{"formula": "Y4Rh9Ge5", "sg": "R-3m", "xc": "r²SCAN", "ħω_p [eV]": 3.4, "root-mean-square Fermi velocity [×10⁶ m/s]": 0.39, "spin-summed density of states at the Fermi energy [per eV per atom]": 0.49, "electron-phonon coupling strength": 0.50, "transport electron-phonon coupling constant": 0.52, "λtr-weighted median phonon energy [meV]": 12}